r2SCAN+rVV10 run on trigonal ordered KAl2Ge0.5Si0.5As (01-12) surface [P3m1] finished: surface energy σ = 0.57 J/m^2